CaAuAl (space group Pnma) / r²SCAN / resistivity at 300 K 19.0 μΩ cm
LaRu2Ge2 (space group I4/mmm) / r²SCAN / resistivity at 300 K 19.0 μΩ cm
D022 HfAl3 (space group I4/mmm) / PBEsol + spin-orbit coupling / resistivity at 300 K 10.0 μΩ cm
Li2AgPb (space group F-43m, No. 216) / r²SCAN / resistivity at 300 K 12.0 μΩ cm
bcc V / r²SCAN / resistivity at 300 K 28.0 μΩ cm [measured: resistivity = 20 μΩ cm (293 K)]
ScB4 (space group P4/mbm, No. 127) / r²SCAN / resistivity at 300 K 34.0 μΩ cm
Sc3MgCu2 (space group P4/mmm, No. 123) / r²SCAN / resistivity at 300 K 39.0 μΩ cm
L12 LaPb3 / PBEsol + spin-orbit coupling / resistivity at 300 K 42.0 μΩ cm